Calculated properties

We ran r2SCAN-L on a neutral vacant Hf site in HfTiGe (P4/nmm, no. 129) (cell size N$_{atoms}$ = 24) and found that its DOS near E$_F$ (about ±0.4 eV) is 0.877 states/eV per atom.
We ran r2SCAN on neutral H at an interstitial site in AuNbS$_3$ (Cmcm, no. 63) (cell size N$_{atoms}$ = 30) and found that its DOS near E$_F$ (about ±0.4 eV) is 0.170 states/eV per atom.
We ran HSEsol on Zn substituting for Al (site 2 of 4) in Sr2Ga3Al5 (C222) (1 in 15) and found that its DOS near E$_F$ (about ±0.4 eV) is 0.201 states/eV per atom.
When Sr$_2$Pd$_3$AuSnGe$_3$ (Cm, no. 8) is calculated with SG4, the DOS near E$_F$ (about ±0.4 eV) is 0.484 states/eV per atom.
We ran PBEsol on Mg$_8$Ru$_4$AlIn$_3$ (Imm2, no. 44) and found that its DOS near E$_F$ (about ±0.4 eV) is 0.544 states/eV per atom and its mixing energy relative to Mg$_2$RuIn and Mg$_2$RuAl in the P63/mmc structure is 5.876 meV/atom.
We ran HSE06 on a Ni-on-Cu substitution in MgCu$_2$In (P6$_3$/mmc, no. 194) (1/12 substitution) and found that its DOS near E$_F$ (about ±0.4 eV) is 0.266 states/eV per atom.
When an As-on-P substitution in Pd$_2$SnP (Pnma, no. 62) (1/8 substitution) is calculated with HSE06, the DOS near E$_F$ (about ±0.4 eV) is 0.230 states/eV per atom.
We ran MVS on a neutral Sn self-interstitial in La$_2$Pd$_6$BSn (C2/m, no. 12) (cell size N$_{atoms}$ = 30) and found that its DOS near E$_F$ (about ±0.4 eV) is 0.454 states/eV per atom.
When a Si-on-Al substitution (site 2 of 3) in Sr$_2$AuAg$_3$Al$_4$ (C222, no. 21) (1/12 substitution) is calculated with optB88-vdW, the DOS near E$_F$ (about ±0.4 eV) is 0.448 states/eV per atom.
When a La-on-Ba substitution in Ba$_2$SrGa (P4/mmm, no. 123) (1/16 substitution) is calculated with r2SCAN+SOC, the DOS near E$_F$ (about ±0.4 eV) is 0.971 states/eV per atom.
When a Ge-on-Ga substitution (4-fold site) in Ca$_2$AgGa$_3$Al$_4$ (C222, no. 21) (1/9 substitution) is calculated with r2SCAN, the DOS near E$_F$ (about ±0.4 eV) is 0.245 states/eV per atom.
When a neutral vacant Si site (4-fold site) in Y$_2$Ni$_4$AlSi$_3$ (P$\bar{4}$m2, no. 115) (cell size N$_{atoms}$ = 30) is calculated with PBEsol, the DOS near E$_F$ (about ±0.4 eV) is 0.674 states/eV per atom.